1. NaCu7O4 [C2/m]: AM05 electron effective mass m* 1.56 m₀
2. In2Hf3N4 [P-3m1]: BEEF-vdW near-Fermi-level density of states (DOS, window half-width ≈ 0.2 eV) 0.210 states/eV per atom
3. Ba2SnGeO6 [P4/mmm]: PBEsol average volume per atom 13.1 Å3/atom
4. IrCo3Ru [R3m]: SevenNet-l3i5 (machine-learned potential) C44 66.59 GPa, Poisson's ratio (Voigt–Reuss–Hill average) 0.328, polycrystalline longitudinal sound velocity 5.356 km s⁻¹, speed of sound (shear waves, polycrystal) 2.712 km s⁻¹, Debye temperature from elastic wave velocities 390.9 K